{"formula": "bare Ru(0001)", "case": "tricarbonyl(trimethylenemethane)ruthenium adsorbed on a full inhibitor layer of p-toluidine (bound by toluidine → C7H8N* + ½ H2; 1.9 per nm²), less one molecule per cell,, 1.57 nm² cell", "xc": "transition-state theory on optB88-vdW//r2SCAN+rVV10", "remark": "not checked against measurements; with estimated vibrations", "Arrhenius activation energy of molecular desorption (250 °C) [eV]": 3.22, "log10 of the rate constant of molecular desorption in s⁻¹ (150 °C)": -20.2, "log10 of the rate constant of molecular desorption in s⁻¹ (250 °C)": -12.9, "log10 of the rate constant of molecular desorption in s⁻¹ (350 °C)": -7.9}
{"formula": "pristine Cu(111)", "case": "reaction Hf(NMe2)4 → Hf(NMe2)3* + NMe2* (Hf(NMe2)4 = tetrakis(dimethylamido)hafnium) at a full inhibitor layer of butanoic acid (bound by nPrCOOH → C4H7O2* + ½ H2; 6.1 per nm²), 1.48 nm² supercell, gas pressure 10 Pa", "xc": "transition-state theory on r2SCAN+rVV10", "remark": "not checked against measurements; a lower path may exist; a structure isn't fully relaxed; from a constrained structure, not a true saddle; the inhibitors move aside, over an unknown barrier; with estimated vibrations", "log10 of the prefactor of the reaction from the adsorbed state in s⁻¹ (250 °C)": 9.9, "log10 of the rate constant of the reaction from the adsorbed state in s⁻¹ (250 °C)": -49.4}
{"formula": "dried a-SiO2 substrate with strained Si exposed at the surface and free OH at 1.4 groups/nm²", "case": "reaction O-H* + Mo(PhEt)2 → O-Mo(PhEt)(PhEt·H)* (Mo(PhEt)2 = bis(ethylbenzene)molybdenum), surface cell area 1.45 nm²", "xc": "rev-vdW-DF2//r2SCAN+rVV10", "remark": "r2SCAN+rVV10 missed its lab check on barriers; a lower path may exist; one patch of a glass that a learned potential made; the slab has a lower form", "activation barrier (from the adsorbed state) [eV]": 1.59, "transition-state energy (relative to the separated reactants) [eV]": 0.62}
{"formula": "amorphous HfO2 with 6.7 OH/nm²", "case": "reaction O-[C3H9Si]* + GaCl3 → O-GaCl2* + [C3H9Si]Cl at a full inhibitor layer of (dimethylamino)trimethylsilane (bound by SiMe3(NMe2) + H* → SiC3H9* + C2H7N; 2.5 per nm²), less one molecule per cell,, surface cell area 1.19 nm²", "xc": "optB88-vdW//r2SCAN+rVV10", "remark": "not checked against measurements; one patch of a glass that a learned potential made", "transition-state energy (relative to the separated reactants) [eV]": 0.31, "reaction energy (from the separated reactants to the adsorbed products) [eV]": -0.53, "reaction energy (from the separated reactants to the separated products) [eV]": 0.19}
{"formula": "clean (100) surface of TiN", "case": "reaction [C6H5N]H* + Si2Cl6 → [C6H5N]Si(SiCl3)Cl2* + HCl at a full inhibitor layer of aniline (bound by aniline → C6H6N* + ½ H2; 4.5 per nm²), less one molecule per cell,, 1.78 nm² supercell, gas pressure 10 Pa", "xc": "transition-state theory on r2SCAN+rVV10", "remark": "not checked against measurements; from a constrained structure, not a true saddle; with estimated vibrations", "log10 of the prefactor of the reaction from the adsorbed state in s⁻¹ (400 °C)": 11.8, "log10 of the rate constant of the reaction from the adsorbed state in s⁻¹ (400 °C)": 1.4}
{"formula": "Si(100)-(2×1), with one H on each dimer atom, carrying the product of Mo(cht)(CO)3 → Mo(cht)(CO)2* + CO", "case": "reaction Mo(cht)(CO)2* + H2 → MoH(CO)2(cht·H)* (and then MoC9H10O2 leaves to the gas), 1.18 nm² supercell, gas pressure 10 Pa", "xc": "transition-state theory on optB88-vdW//r2SCAN+rVV10", "remark": "not checked against measurements; an upper limit; with estimated vibrations", "log10 of the net rate per site in s⁻¹, ignoring competing reactions (150 °C)": -9.1, "log10 of the net rate per site in s⁻¹, ignoring competing reactions (250 °C)": -6.6, "log10 of the net rate per site in s⁻¹, ignoring competing reactions (350 °C)": -4.9, "log10 of the net rate per site in s⁻¹, ignoring competing reactions (450 °C)": -3.7}
{"formula": "bare W(110)", "case": "reaction [C5H7O2]* + WF6 → F* + [C5H7O2]WF5* at a full inhibitor layer of acetylacetone (enol) (bound by Hacac → C5H7O2* + ½ H2; 2.7 per nm²), 1.48 nm² cell, gas at 10 Pa", "xc": "transition-state theory on rev-vdW-DF2//r2SCAN+rVV10", "remark": "not checked against measurements; the adsorbed precursor is ionized, so this holds only at about one per cell; the product can fall back, so it assumes a further step that takes 1 s; with estimated vibrations", "log10 of the net rate per site in s⁻¹, ignoring competing reactions (250 °C)": -13.8, "log10 of the net rate per site in s⁻¹, ignoring competing reactions (400 °C)": -13.6, "log10 of the net rate per site in s⁻¹, ignoring competing reactions (550 °C)": -13.4}
{"formula": "Si0.5Ge0.5(100) surface with each dimer's Si bearing OH and its Ge bearing H, on alternate sides of the dimer row", "case": "inhibitor layer of (dimethylamino)trimethylsilane (bound by SiMe3(NMe2) + H* → SiC3H9* + C2H7N), surface cell area 1.22 nm²", "xc": "HSE06-D3(BJ)//r2SCAN+rVV10", "remark": "r2SCAN+rVV10 missed its lab check on layers' densities and losses", "reaction energy per added molecule (from 0 to 0.8 per nm²) [eV]": -1.16}